Relaxed structures from a DFT study of these cases:
- tetrakis(ethylmethylamido)hafnium adsorbed on bare Co(0001)
- the reaction Hf(NEtMe)4 → Hf(NEtMe)3* + NEtMe* (Hf(NEtMe)4 = tetrakis(ethylmethylamido)hafnium) on bare Co(0001)
- the reaction Hf(NEtMe)4 → C12H31HfN4* + H* (by C-H scission; Hf(NEtMe)4 = tetrakis(ethylmethylamido)hafnium) on bare Co(0001)

They can include metastable forms and reference structures, such as a clean host or a free molecule. Learned potentials proposed many of the starting structures, and made any amorphous part.

A slab (C12Co112H32HfN4, net moment 200.2 μB), relaxed in r2SCAN+rVV10 with the first 56 atoms held:
161
Lattice="13.0347 0 0 -6.5174 11.2884 0 0 0 27.5" pbc="T T F"
Co 3.724 0.538 6
Co 10.242 0.538 6
Co -0.466 1.344 6
Co 6.052 1.344 6
Co 1.862 2.15 6
Co 8.38 2.15 6
Co 4.19 2.956 6
Co 10.707 2.956 6
Co 0 3.763 6
Co 6.517 3.763 6
Co 2.328 4.569 6
Co 8.845 4.569 6
Co -1.862 5.375 6
Co 4.655 5.375 6
Co 0.466 6.182 6
Co 6.983 6.182 6
Co -3.724 6.988 6
Co 2.793 6.988 6
Co -1.397 7.794 6
Co 5.121 7.794 6
Co 0.931 8.601 6
Co 7.448 8.601 6
Co -3.259 9.407 6
Co 3.259 9.407 6
Co -0.931 10.213 6
Co 5.586 10.213 6
Co -5.121 11.02 6
Co 1.397 11.02 6
Co 5.121 0.269 8.001
Co 11.638 0.269 8.001
Co 0.931 1.075 8.001
Co 7.448 1.075 8.001
Co 3.259 1.881 8.001
Co 9.776 1.881 8.001
Co -0.931 2.688 8.001
Co 5.586 2.688 8.001
Co 1.397 3.494 8.001
Co 7.914 3.494 8.001
Co 3.724 4.3 8.001
Co 10.242 4.3 8.001
Co -0.466 5.107 8.001
Co 6.052 5.107 8.001
Co 1.862 5.913 8.001
Co 8.38 5.913 8.001
Co -2.328 6.719 8.001
Co 4.19 6.719 8.001
Co 0 7.526 8.001
Co 6.517 7.526 8.001
Co -4.19 8.332 8.001
Co 2.328 8.332 8.001
Co -1.862 9.138 8.001
Co 4.655 9.138 8.001
Co 0.466 9.945 8.001
Co 6.983 9.945 8.001
Co -3.724 10.751 8.001
Co 2.793 10.751 8.001
Co 1.866 2.153 10.042
Co 10.703 2.956 10.048
Co 2.324 4.568 10.041
Co 8.834 4.559 10.038
Co 0.93 8.607 10.039
Co 3.256 9.407 10.047
Co 3.739 0.537 10.064
Co 10.253 0.534 10.052
Co -0.461 1.346 10.056
Co 8.366 2.12 10.101
Co 4.218 2.951 10.095
Co 6.487 3.745 10.102
Co -0.006 3.766 10.055
Co -1.865 5.375 10.056
Co 4.65 5.386 10.052
Co 0.459 6.181 10.054
Co 6.981 6.176 10.051
Co -3.726 6.985 10.056
Co 2.788 6.989 10.055
Co -1.4 7.797 10.054
Co 5.121 7.796 10.054
Co 7.449 8.601 10.056
Co -3.261 9.404 10.057
Co -0.939 10.228 10.069
Co 5.591 10.211 10.056
Co -5.12 11.022 10.054
Co 1.389 11.05 10.099
Co 6.067 1.359 10.201
Co 7.903 3.481 11.949
Co 3.686 4.331 11.948
Co 0.461 9.944 11.947
Co 11.663 0.264 11.977
Co 0.93 1.08 11.979
Co 3.245 1.872 11.953
Co 9.822 1.884 11.964
Co -0.92 2.695 11.977
Co 1.383 3.494 11.962
Co 10.235 4.306 11.964
Co -0.471 5.108 11.99
Co 6.047 5.147 11.974
Co 1.844 5.919 11.975
Co 8.388 5.908 11.966
Co -2.328 6.708 11.979
Co 4.179 6.741 11.977
Co 0.003 7.52 11.964
Co 6.524 7.538 11.977
Co -4.198 8.324 11.98
Co 2.32 8.325 11.966
Co -1.872 9.117 11.975
Co 4.666 9.129 11.977
Co 6.983 9.944 11.985
Co -3.744 10.746 11.965
Co 2.831 10.724 11.963
Co 5.11 0.266 12.08
Co 7.517 1.049 12.303
Co 5.536 2.741 12.283
H 5.935 5.216 13.925
H 10.036 1.717 14.207
H -2.208 9.038 14.192
H 2.955 10.65 14.183
H 3.212 2.681 14.348
H 3.471 4.42 14.296
H -0.495 9.413 14.275
N 8.07 0.929 14.388
N 5.251 3.243 14.354
H 1.299 10.135 14.438
H -3.835 10.803 14.44
H 8.773 2.928 14.469
H 7.126 4.142 14.649
C 9.088 1.921 14.745
C 3.853 3.478 14.731
C 6.068 4.418 14.701
Hf 6.018 1.295 14.799
C -1.439 9.553 14.811
C 2.036 10.874 14.767
N -1.76 10.973 14.858
C -3.153 11.181 15.222
H 3.142 0.952 15.363
H 9.325 1.909 15.813
H 3.727 3.54 15.819
C 5.755 5.112 16.019
H 4.822 5.672 15.96
H -1.142 7.771 15.961
C -1.343 8.828 16.149
H 6.554 5.822 16.239
C 2.345 10.647 16.243
H -3.41 10.67 16.158
H 2.586 9.592 16.388
H 3.202 11.228 16.584
H -2.265 8.893 16.728
H 7.542 3.086 16.765
H 5.684 4.402 16.839
H -0.526 9.23 16.752
N 6.178 1.507 16.865
H 1.482 10.895 16.864
H -1.655 11.241 17.37
C 7.193 2.347 17.494
H 8.076 1.738 17.756
C 5.547 0.645 17.85
H 6.291 0.048 18.406
H 4.977 1.212 18.596
H 5.79 3.565 18.65
C 6.758 3.074 18.768
H 7.496 3.835 19.028
H 6.68 2.389 19.612

A slab (C12Co112H32HfN4, net moment 200.4 μB), relaxed in r2SCAN+rVV10 with the first 56 atoms held:
161
Lattice="13.0347 0 0 -6.5174 11.2884 0 0 0 27.5" pbc="T T F"
Co 3.724 0.538 6
Co 10.242 0.538 6
Co -0.466 1.344 6
Co 6.052 1.344 6
Co 1.862 2.15 6
Co 8.38 2.15 6
Co 4.19 2.956 6
Co 10.707 2.956 6
Co 0 3.763 6
Co 6.517 3.763 6
Co 2.328 4.569 6
Co 8.845 4.569 6
Co -1.862 5.375 6
Co 4.655 5.375 6
Co 0.466 6.182 6
Co 6.983 6.182 6
Co -3.724 6.988 6
Co 2.793 6.988 6
Co -1.397 7.794 6
Co 5.121 7.794 6
Co 0.931 8.601 6
Co 7.448 8.601 6
Co -3.259 9.407 6
Co 3.259 9.407 6
Co -0.931 10.213 6
Co 5.586 10.213 6
Co -5.121 11.02 6
Co 1.397 11.02 6
Co 5.121 0.269 8.001
Co 11.638 0.269 8.001
Co 0.931 1.075 8.001
Co 7.448 1.075 8.001
Co 3.259 1.881 8.001
Co 9.776 1.881 8.001
Co -0.931 2.688 8.001
Co 5.586 2.688 8.001
Co 1.397 3.494 8.001
Co 7.914 3.494 8.001
Co 3.724 4.3 8.001
Co 10.242 4.3 8.001
Co -0.466 5.107 8.001
Co 6.052 5.107 8.001
Co 1.862 5.913 8.001
Co 8.38 5.913 8.001
Co -2.328 6.719 8.001
Co 4.19 6.719 8.001
Co 0 7.526 8.001
Co 6.517 7.526 8.001
Co -4.19 8.332 8.001
Co 2.328 8.332 8.001
Co -1.862 9.138 8.001
Co 4.655 9.138 8.001
Co 0.466 9.945 8.001
Co 6.983 9.945 8.001
Co -3.724 10.751 8.001
Co 2.793 10.751 8.001
Co -0.012 3.753 10.033
Co 0.495 6.162 10.029
Co -1.434 7.772 10.033
Co 0.932 8.64 10.03
Co -3.262 9.419 10.035
Co 3.271 9.402 10.034
Co 3.727 0.539 10.055
Co 10.237 0.534 10.052
Co -0.47 1.337 10.063
Co 6.047 1.348 10.055
Co 8.371 2.137 10.061
Co 1.86 2.152 10.053
Co 4.18 2.965 10.059
Co 10.7 2.958 10.055
Co 6.515 3.762 10.061
Co 2.316 4.593 10.104
Co 8.84 4.561 10.054
Co -1.88 5.407 10.093
Co 4.659 5.375 10.054
Co 6.99 6.182 10.059
Co -3.703 6.983 10.102
Co 2.767 6.96 10.093
Co 5.119 7.788 10.056
Co 7.45 8.598 10.055
Co -0.895 10.205 10.095
Co 5.591 10.212 10.065
Co -5.125 11.023 10.065
Co 1.38 10.999 10.106
Co -0.455 5.098 11.929
Co 0.011 7.535 11.86
Co 2.327 8.356 11.941
Co -1.877 9.128 11.938
Co 5.114 0.276 11.973
Co 11.637 0.266 11.99
Co 0.93 1.073 11.99
Co 7.445 1.054 11.992
Co 3.252 1.888 11.981
Co 9.772 1.871 11.979
Co -0.929 2.687 11.969
Co 5.583 2.688 11.979
Co 1.395 3.495 11.97
Co 7.91 3.494 11.979
Co 3.705 4.313 11.987
Co 10.231 4.291 11.978
Co 6.051 5.106 11.982
Co 8.392 5.918 11.982
Co 4.195 6.717 11.973
Co 6.526 7.524 11.985
Co -4.188 8.323 11.973
Co 4.652 9.138 11.976
Co 6.982 9.943 11.993
Co -3.727 10.745 11.973
Co 2.79 10.749 11.973
Co 1.798 5.986 12.322
Co -2.236 6.739 12.313
Co 0.439 9.863 12.348
H 7.871 0.987 14.277
H 1.081 4.196 14.341
H 10.326 4.613 14.303
H 5.348 0.082 14.381
H -0.973 4.789 14.407
N 1.72 6.189 14.394
N -2.025 6.608 14.422
H 2.827 7.986 14.444
N 0.194 9.718 14.404
H 3.613 4.14 14.464
H 3.829 6.553 14.486
Hf -0.026 7.509 14.484
H -1.93 9.791 14.482
H -3.422 8.187 14.629
H 8.907 6.573 14.669
H 2.252 9.943 14.728
C -1.912 5.184 14.819
C -1.061 10.367 14.823
C 2.882 6.971 14.856
C 1.635 4.843 15.032
C -3.262 7.168 14.99
C 1.322 10.293 15.184
C 7.881 0.521 15.272
C 2.965 4.185 15.349
H 2.786 3.156 15.668
H 8.813 0.828 15.752
H 7.05 0.935 15.845
H 1.031 4.895 15.947
H 2.945 7.049 15.944
H -1.114 10.482 15.912
H 3.511 4.701 16.141
H -3.25 7.179 16.085
H 1.277 9.88 16.202
C -1.985 4.865 16.308
H -1.788 3.799 16.442
H -1.701 8.517 16.473
N 0.149 7.488 16.564
H 10.062 5.071 16.721
H -1.24 5.429 16.871
H 1.705 6.223 17.164
C -0.962 8.18 17.201
C 1.022 6.951 17.596
H 2.519 8.523 17.676
H -0.648 9.07 17.762
H -1.492 7.517 17.904
H 0.41 6.391 18.326
C 1.845 7.993 18.352
H 1.215 8.733 18.847
H 2.448 7.507 19.123

A slab (C12Co112H32HfN4, net moment 200.3 μB), relaxed in r2SCAN+rVV10 with the first 56 atoms held:
161
Lattice="13.0347 0 0 -6.5174 11.2884 0 0 0 27.5" pbc="T T F"
Co 3.724 0.538 6
Co 10.242 0.538 6
Co -0.466 1.344 6
Co 6.052 1.344 6
Co 1.862 2.15 6
Co 8.38 2.15 6
Co 4.19 2.956 6
Co 10.707 2.956 6
Co 0 3.763 6
Co 6.517 3.763 6
Co 2.328 4.569 6
Co 8.845 4.569 6
Co -1.862 5.375 6
Co 4.655 5.375 6
Co 0.466 6.182 6
Co 6.983 6.182 6
Co -3.724 6.988 6
Co 2.793 6.988 6
Co -1.397 7.794 6
Co 5.121 7.794 6
Co 0.931 8.601 6
Co 7.448 8.601 6
Co -3.259 9.407 6
Co 3.259 9.407 6
Co -0.931 10.213 6
Co 5.586 10.213 6
Co -5.121 11.02 6
Co 1.397 11.02 6
Co 5.121 0.269 8.001
Co 11.638 0.269 8.001
Co 0.931 1.075 8.001
Co 7.448 1.075 8.001
Co 3.259 1.881 8.001
Co 9.776 1.881 8.001
Co -0.931 2.688 8.001
Co 5.586 2.688 8.001
Co 1.397 3.494 8.001
Co 7.914 3.494 8.001
Co 3.724 4.3 8.001
Co 10.242 4.3 8.001
Co -0.466 5.107 8.001
Co 6.052 5.107 8.001
Co 1.862 5.913 8.001
Co 8.38 5.913 8.001
Co -2.328 6.719 8.001
Co 4.19 6.719 8.001
Co 0 7.526 8.001
Co 6.517 7.526 8.001
Co -4.19 8.332 8.001
Co 2.328 8.332 8.001
Co -1.862 9.138 8.001
Co 4.655 9.138 8.001
Co 0.466 9.945 8.001
Co 6.983 9.945 8.001
Co -3.724 10.751 8.001
Co 2.793 10.751 8.001
Co 3.722 0.536 10.063
Co 10.245 0.535 10.067
Co -0.471 1.34 10.076
Co 6.048 1.342 10.064
Co 1.857 2.147 10.063
Co 8.374 2.148 10.058
Co 4.187 2.954 10.062
Co 10.704 2.956 10.059
Co -0.005 3.767 10.068
Co 6.512 3.761 10.063
Co 2.326 4.567 10.059
Co 8.84 4.567 10.059
Co -1.861 5.374 10.071
Co 4.653 5.374 10.063
Co 0.461 6.178 10.068
Co 6.979 6.18 10.064
Co -3.727 6.987 10.062
Co 2.791 6.987 10.059
Co -1.402 7.794 10.063
Co 5.118 7.792 10.06
Co 0.927 8.6 10.061
Co 7.445 8.599 10.058
Co -3.262 9.407 10.061
Co 3.254 9.405 10.06
Co -0.934 10.213 10.064
Co 5.58 10.217 10.07
Co -5.123 11.021 10.064
Co 1.392 11.019 10.06
Co 5.118 0.269 11.992
Co 11.635 0.259 12.026
Co 0.937 1.076 11.998
Co 7.444 1.074 11.987
Co 3.264 1.881 11.988
Co 9.766 1.882 11.975
Co -0.936 2.694 11.983
Co 5.583 2.686 11.991
Co 1.4 3.493 11.98
Co 7.902 3.493 11.982
Co 3.723 4.299 11.986
Co 10.231 4.299 11.978
Co -0.465 5.122 12.017
Co 6.047 5.104 11.993
Co 1.87 5.917 11.975
Co 8.37 5.911 11.985
Co -2.339 6.723 11.99
Co 4.189 6.714 11.989
Co 0.002 7.537 11.981
Co 6.515 7.521 11.988
Co -4.193 8.332 11.984
Co 2.325 8.331 11.987
Co -1.863 9.14 11.987
Co 4.65 9.125 11.978
Co 0.461 9.947 11.991
Co 6.988 9.934 11.976
Co -3.722 10.747 11.986
Co 2.78 10.747 11.978
H 11.889 0.063 13.908
H -0.479 5.446 14.022
H -2.906 5.531 14.338
H 1.096 0.947 14.491
H 9.684 2.442 14.629
H 0.928 3.566 14.803
C 11.651 0.038 15.028
H 1.786 5.087 15
H 4.765 9.211 14.972
H 10.576 0.22 15.1
C -0.358 5.265 15.139
H 8.485 1.255 15.153
H 8.13 2.995 15.23
H 6.462 9.604 15.214
C 8.913 2.24 15.397
C 0.932 4.509 15.361
C -2.705 5.395 15.426
H -0.29 6.289 15.542
C 5.446 9.904 15.473
C 0.77 0.95 15.556
N -1.518 4.598 15.638
N 12.372 1.097 15.662
H -2.597 6.405 15.847
H 9.447 4.928 15.865
H 1.137 0.015 15.996
H 1.286 1.775 16.048
H 1.089 4.296 16.424
Hf 11.432 2.733 16.533
H 5.312 9.804 16.553
N 9.474 2.295 16.736
H 7.96 1.13 17.581
H 7.695 2.865 17.674
C 8.472 2.089 17.76
N -0.715 2.971 18.334
H -0.845 5.058 18.428
H 1.716 1.67 18.466
H 12.35 0.905 18.573
C -0.452 4.225 19.013
C -0.348 1.797 19.116
C 9.058 2.099 19.157
H 0.62 4.407 19.166
H 9.786 1.295 19.278
C 1.146 1.666 19.397
H 9.565 3.043 19.364
H 1.352 0.73 19.92
H 8.271 1.958 19.9
H 1.51 2.481 20.024
H -0.932 4.249 20.003
H -0.897 1.804 20.072

A slab (C12Co112H32HfN4, net moment 200.4 μB), relaxed in r2SCAN+rVV10 with the first 56 atoms held:
161
Lattice="13.0347 0 0 -6.5174 11.2884 0 0 0 27.5" pbc="T T F"
Co 3.724 0.538 6
Co 10.242 0.538 6
Co -0.466 1.344 6
Co 6.052 1.344 6
Co 1.862 2.15 6
Co 8.38 2.15 6
Co 4.19 2.956 6
Co 10.707 2.956 6
Co 0 3.763 6
Co 6.517 3.763 6
Co 2.328 4.569 6
Co 8.845 4.569 6
Co -1.862 5.375 6
Co 4.655 5.375 6
Co 0.466 6.182 6
Co 6.983 6.182 6
Co -3.724 6.988 6
Co 2.793 6.988 6
Co -1.397 7.794 6
Co 5.121 7.794 6
Co 0.931 8.601 6
Co 7.448 8.601 6
Co -3.259 9.407 6
Co 3.259 9.407 6
Co -0.931 10.213 6
Co 5.586 10.213 6
Co -5.121 11.02 6
Co 1.397 11.02 6
Co 5.121 0.269 8.001
Co 11.638 0.269 8.001
Co 0.931 1.075 8.001
Co 7.448 1.075 8.001
Co 3.259 1.881 8.001
Co 9.776 1.881 8.001
Co -0.931 2.688 8.001
Co 5.586 2.688 8.001
Co 1.397 3.494 8.001
Co 7.914 3.494 8.001
Co 3.724 4.3 8.001
Co 10.242 4.3 8.001
Co -0.466 5.107 8.001
Co 6.052 5.107 8.001
Co 1.862 5.913 8.001
Co 8.38 5.913 8.001
Co -2.328 6.719 8.001
Co 4.19 6.719 8.001
Co 0 7.526 8.001
Co 6.517 7.526 8.001
Co -4.19 8.332 8.001
Co 2.328 8.332 8.001
Co -1.862 9.138 8.001
Co 4.655 9.138 8.001
Co 0.466 9.945 8.001
Co 6.983 9.945 8.001
Co -3.724 10.751 8.001
Co 2.793 10.751 8.001
Co -0.013 3.755 10.039
Co 8.839 4.56 10.049
Co 0.492 6.162 10.038
Co -1.434 7.767 10.037
Co 0.928 8.64 10.032
Co -3.263 9.42 10.034
Co 3.269 9.401 10.033
Co 3.728 0.541 10.052
Co 10.236 0.533 10.054
Co -0.471 1.34 10.065
Co 6.047 1.348 10.052
Co 8.372 2.136 10.06
Co 1.86 2.155 10.054
Co 4.18 2.967 10.059
Co 10.7 2.955 10.054
Co 6.515 3.762 10.059
Co 2.316 4.595 10.108
Co -1.875 5.401 10.087
Co 4.66 5.375 10.053
Co 6.991 6.183 10.055
Co -3.697 6.981 10.109
Co 2.765 6.961 10.089
Co 5.119 7.79 10.053
Co 7.454 8.597 10.056
Co -0.898 10.206 10.09
Co 5.591 10.213 10.063
Co -5.125 11.026 10.062
Co 1.377 10.996 10.107
Co 0.005 7.54 11.87
Co 2.325 8.351 11.937
Co -1.866 9.138 11.932
Co 5.117 0.274 11.975
Co 11.638 0.268 11.99
Co 0.929 1.076 11.989
Co 7.445 1.05 11.992
Co 3.255 1.889 11.98
Co 9.77 1.873 11.981
Co -0.935 2.692 11.975
Co 5.587 2.682 11.976
Co 1.393 3.497 11.972
Co 7.91 3.49 11.978
Co 3.71 4.315 11.989
Co 10.228 4.294 11.969
Co -0.468 5.102 11.953
Co 6.055 5.106 11.977
Co 8.391 5.909 11.977
Co 4.194 6.72 11.966
Co 6.52 7.522 11.981
Co -4.186 8.329 11.973
Co 4.651 9.139 11.973
Co 6.981 9.946 11.986
Co 2.792 10.749 11.973
Co -3.721 10.752 11.968
Co 1.789 5.987 12.323
Co -2.232 6.721 12.329
Co 0.438 9.864 12.371
H -3.279 8.692 14.22
H 3.851 4.338 14.266
H -0.938 4.387 14.295
H 7.884 0.982 14.36
H 1.282 4.12 14.367
N 1.733 6.167 14.406
H 3.799 6.736 14.445
H 8.76 7.255 14.445
N 0.32 9.683 14.429
N -2.192 6.858 14.451
Hf -0.043 7.491 14.507
H 2.666 8.06 14.468
H 5.528 0.072 14.589
H 9.652 5.129 14.627
H -1.789 9.808 14.636
H 2.396 9.953 14.587
C -3.337 7.739 14.755
C 2.827 7.047 14.852
C 1.846 4.808 15.007
C -0.89 10.334 14.963
C -2.528 5.587 15.149
C 1.5 10.242 15.143
C 3.257 4.283 15.19
C 8.034 0.464 15.316
C -1.397 4.599 15.271
H 3.207 3.23 15.475
H -1.768 3.643 15.646
H 9.016 0.766 15.688
H -3.429 7.942 15.83
H 2.919 7.105 15.941
H 7.279 0.821 16.018
H 1.35 4.781 15.982
H 3.809 4.822 15.962
H -0.635 4.962 15.962
H 1.553 9.77 16.135
H -0.874 10.367 16.059
H -2.878 5.84 16.16
N 0.066 7.442 16.593
H -1.791 8.458 16.602
H 1.677 6.204 17.105
C -1.073 8.021 17.291
C 0.965 6.868 17.586
H 2.415 8.475 17.776
H -1.605 7.26 17.883
H -0.781 8.824 17.981
H 0.378 6.235 18.273
C 1.753 7.885 18.413
H 1.101 8.574 18.951
H 2.368 7.367 19.153

A slab (C12Co112H32HfN4, net moment 200.4 μB), relaxed in r2SCAN+rVV10 with the first 56 atoms held:
161
Lattice="13.0347 0 0 -6.5174 11.2884 0 0 0 27.5" pbc="T T F"
Co 3.724 0.538 6
Co 10.242 0.538 6
Co -0.466 1.344 6
Co 6.052 1.344 6
Co 1.862 2.15 6
Co 8.38 2.15 6
Co 4.19 2.956 6
Co 10.707 2.956 6
Co 0 3.763 6
Co 6.517 3.763 6
Co 2.328 4.569 6
Co 8.845 4.569 6
Co -1.862 5.375 6
Co 4.655 5.375 6
Co 0.466 6.182 6
Co 6.983 6.182 6
Co -3.724 6.988 6
Co 2.793 6.988 6
Co -1.397 7.794 6
Co 5.121 7.794 6
Co 0.931 8.601 6
Co 7.448 8.601 6
Co -3.259 9.407 6
Co 3.259 9.407 6
Co -0.931 10.213 6
Co 5.586 10.213 6
Co -5.121 11.02 6
Co 1.397 11.02 6
Co 5.121 0.269 8.001
Co 11.638 0.269 8.001
Co 0.931 1.075 8.001
Co 7.448 1.075 8.001
Co 3.259 1.881 8.001
Co 9.776 1.881 8.001
Co -0.931 2.688 8.001
Co 5.586 2.688 8.001
Co 1.397 3.494 8.001
Co 7.914 3.494 8.001
Co 3.724 4.3 8.001
Co 10.242 4.3 8.001
Co -0.466 5.107 8.001
Co 6.052 5.107 8.001
Co 1.862 5.913 8.001
Co 8.38 5.913 8.001
Co -2.328 6.719 8.001
Co 4.19 6.719 8.001
Co 0 7.526 8.001
Co 6.517 7.526 8.001
Co -4.19 8.332 8.001
Co 2.328 8.332 8.001
Co -1.862 9.138 8.001
Co 4.655 9.138 8.001
Co 0.466 9.945 8.001
Co 6.983 9.945 8.001
Co -3.724 10.751 8.001
Co 2.793 10.751 8.001
Co 10.241 0.533 10.048
Co 6.055 1.336 10.048
Co -0.469 1.352 10.035
Co 2.321 4.57 10.048
Co 4.651 5.363 10.049
Co -3.252 9.403 10.036
Co 3.712 0.566 10.089
Co 1.885 2.147 10.088
Co 8.381 2.148 10.058
Co 4.165 2.925 10.103
Co 10.706 2.957 10.065
Co 0.004 3.76 10.055
Co 6.508 3.755 10.055
Co 8.841 4.563 10.06
Co -1.869 5.374 10.058
Co 0.458 6.184 10.056
Co 6.979 6.183 10.055
Co -3.731 6.989 10.051
Co 2.79 6.989 10.054
Co -1.398 7.795 10.066
Co 5.118 7.791 10.059
Co 0.929 8.599 10.06
Co 7.439 8.63 10.11
Co 3.269 9.407 10.06
Co -0.936 10.216 10.054
Co 5.613 10.207 10.106
Co -5.139 11.002 10.055
Co 1.398 11.014 10.058
Co 5.12 0.261 11.973
Co 11.639 0.287 11.96
Co 0.935 1.069 11.962
Co 7.448 1.075 11.971
Co 9.774 1.883 11.981
Co -0.917 2.68 11.98
Co 5.58 2.681 11.973
Co 1.398 3.492 11.987
Co 7.913 3.489 11.988
Co 3.725 4.286 11.965
Co 10.242 4.296 11.991
Co -0.475 5.112 11.975
Co 6.048 5.092 11.978
Co 1.859 5.916 11.962
Co 8.386 5.901 11.969
Co -2.325 6.717 11.982
Co 4.181 6.708 11.971
Co -0.005 7.526 11.988
Co 6.516 7.506 11.974
Co -4.171 8.332 11.97
Co 2.319 8.335 11.98
Co 4.649 9.132 11.993
Co -1.874 9.151 11.985
Co 0.47 9.94 11.982
Co -3.736 10.749 11.954
Co 2.793 10.758 11.977
Co 6.999 9.981 12.279
Co 3.217 1.833 12.406
H 2.186 4.464 13.962
H 6.78 7.543 14.25
H -4.606 8.232 14.186
H 4.878 9.004 14.191
H 5.015 0.367 14.265
N 6.885 9.677 14.277
H 12.017 1.469 14.36
N 3.451 1.816 14.404
H 5.57 2.03 14.523
H -2.084 9.698 14.464
H 5.085 10.722 14.539
Hf 1.822 0.129 14.62
C 7.432 8.364 14.619
C 4.78 1.306 14.776
C 5.495 9.737 14.765
H 1.203 3.335 14.906
C 2.112 3.928 14.924
H 4.233 3.688 14.953
H -0.62 2.919 15.246
C 3.337 3.083 15.166
H -3.009 7.509 15.336
C -0.75 1.83 15.362
H -1.267 7.69 15.475
C -2.291 9.566 15.535
N 0.521 1.221 15.745
H 2.021 4.699 15.692
H 7.543 8.223 15.701
C -2.223 8.072 15.84
N -3.549 10.246 15.841
H 4.834 1.113 15.858
H 10.218 2.057 15.864
H -1.462 10.061 16.069
H 3.395 2.83 16.235
C 5.298 9.418 16.243
C 11.11 1.607 16.307
H 10.91 0.55 16.473
H 5.541 8.382 16.478
H 4.249 9.573 16.503
H -2.277 7.863 16.909
H 5.907 10.075 16.867
C 0.96 1.67 17.058
H 0.895 2.764 17.14
H 2.002 1.393 17.241
C -3.964 10.03 17.216
H 11.273 2.082 17.276
H -4.104 8.966 17.44
H -4.918 10.518 17.418
H 0.36 1.24 17.87
H -3.227 10.422 17.934

A slab (C12Co112H32HfN4, net moment 200.3 μB), relaxed in r2SCAN+rVV10 with the first 56 atoms held:
161
Lattice="13.0347 0 0 -6.5174 11.2884 0 0 0 27.5" pbc="T T F"
Co 3.724 0.537 6
Co 10.242 0.537 6
Co -0.466 1.344 6
Co 6.052 1.344 6
Co 1.862 2.15 6
Co 8.38 2.15 6
Co 4.19 2.957 6
Co 10.707 2.957 6
Co 0 3.763 6
Co 6.517 3.763 6
Co 2.328 4.569 6
Co 8.845 4.569 6
Co -1.862 5.375 6
Co 4.655 5.375 6
Co 0.465 6.182 6
Co 6.983 6.182 6
Co -3.724 6.988 6
Co 2.793 6.988 6
Co -1.397 7.794 6
Co 5.121 7.794 6
Co 0.931 8.601 6
Co 7.448 8.601 6
Co -3.259 9.407 6
Co 3.259 9.407 6
Co -0.931 10.213 6
Co 5.586 10.213 6
Co -5.121 11.02 6
Co 1.397 11.02 6
Co 5.121 0.269 8.001
Co 11.638 0.269 8.001
Co 0.931 1.075 8.001
Co 7.448 1.075 8.001
Co 3.259 1.881 8.001
Co 9.776 1.881 8.001
Co -0.931 2.688 8.001
Co 5.586 2.688 8.001
Co 1.397 3.494 8.001
Co 7.914 3.494 8.001
Co 3.724 4.3 8.001
Co 10.242 4.3 8.001
Co -0.465 5.107 8.001
Co 6.052 5.107 8.001
Co 1.862 5.913 8.001
Co 8.38 5.913 8.001
Co -2.328 6.719 8.001
Co 4.19 6.719 8.001
Co 0 7.526 8.001
Co 6.517 7.526 8.001
Co -4.19 8.332 8.001
Co 2.328 8.332 8.001
Co -1.862 9.138 8.001
Co 4.655 9.138 8.001
Co 0.466 9.945 8.001
Co 6.983 9.945 8.001
Co -3.724 10.751 8.001
Co 2.793 10.751 8.001
Co 3.728 0.54 10.049
Co 10.251 0.544 10.044
Co 5.123 7.792 10.048
Co 3.256 9.389 10.042
Co 1.373 11.028 10.042
Co -0.475 1.34 10.069
Co 6.049 1.363 10.099
Co 8.376 2.142 10.069
Co 1.86 2.151 10.052
Co 4.197 2.963 10.135
Co 10.701 2.959 10.062
Co 6.502 3.747 10.086
Co -0.003 3.76 10.059
Co 2.341 4.563 10.078
Co 8.839 4.567 10.052
Co -1.864 5.373 10.064
Co 4.638 5.363 10.077
Co 0.464 6.176 10.058
Co 6.979 6.177 10.051
Co -3.723 6.987 10.061
Co 2.784 6.993 10.065
Co -1.395 7.791 10.061
Co 0.931 8.601 10.075
Co 7.451 8.604 10.057
Co -3.257 9.402 10.058
Co -0.933 10.213 10.058
Co 5.581 10.218 10.07
Co -5.123 11.017 10.057
Co 2.788 10.744 11.914
Co 5.129 0.26 11.975
Co 11.606 0.253 12.034
Co 0.906 1.066 11.972
Co 7.456 1.061 12.039
Co 3.213 1.825 11.981
Co 9.773 1.866 11.987
Co -0.941 2.684 11.983
Co 1.383 3.499 11.976
Co 7.925 3.481 11.974
Co 10.238 4.297 11.981
Co -0.465 5.109 11.987
Co 6.077 5.141 11.961
Co 1.866 5.908 11.981
Co 8.393 5.911 11.978
Co -2.325 6.716 11.991
Co 4.177 6.734 11.96
Co -0.001 7.522 11.985
Co 6.516 7.542 11.968
Co -4.189 8.324 11.987
Co 2.322 8.359 12.03
Co -1.86 9.13 11.982
Co 4.645 9.142 11.977
Co 6.978 9.944 11.985
Co 0.474 9.951 11.989
Co -3.729 10.729 11.97
Co 3.733 4.311 12.141
Co 5.589 2.71 12.177
N 4.598 3.499 13.75
H 3.373 1.779 13.992
H 6.043 5.051 14.059
H 10.288 2.277 14.548
Hf 2.887 10.714 14.516
C 3.789 2.608 14.602
H 1.959 3.759 14.637
C 5.347 4.411 14.624
H 4.02 7.167 14.573
H 4.934 8.666 14.57
H 5.706 0.089 14.731
H -1.006 2.2 14.738
H 0.097 9.872 14.736
H 6.823 10.315 14.719
H 0.651 7.391 14.757
H 0.665 0.709 15.091
H 1.978 6.301 15.143
C 4.192 8.094 15.146
C 11.079 1.88 15.196
H 4.685 5.084 15.179
N 7.74 0.282 15.288
N 10.976 0.438 15.323
H 4.455 2.106 15.32
C 2.641 3.274 15.344
H 5.957 3.849 15.342
N 2.979 8.861 15.345
C -0.021 10.826 15.267
C -6.177 11.05 15.53
H 8.342 2.258 15.617
C 1.287 7.031 15.571
H 6.642 1.948 15.891
H 2.079 2.523 15.904
C 7.645 1.526 16.037
H 2.99 4.026 16.054
H 4.657 7.822 16.107
H 10.991 2.372 16.177
C 2.03 8.192 16.224
H -5.419 10.729 16.249
C 5.491 11.175 16.194
H 0.655 6.513 16.297
H -0.388 10.596 16.278
H 5.168 10.191 16.545
H 1.307 8.929 16.585
H 12.091 0.524 17.089
H 2.571 7.828 17.112
C 7.925 1.348 17.525
H 8.948 0.992 17.669
H 7.246 0.618 17.97
H 7.807 2.292 18.061
